crystal; symmetry; case; functional; electron effective mass m* [m₀]
O₃SnZn; C2/m; -; LAK; 0.23
HfZrSi2O8; P2; -; r2SCAN meta-GGA; 1.61
Na₂Rb₂S₃Se₃; Cm; -; PBE+D3(BJ); 0.35
GeSi3O8; C2; -1% biaxial strain in the (001) plane; GLLB-SC; 0.71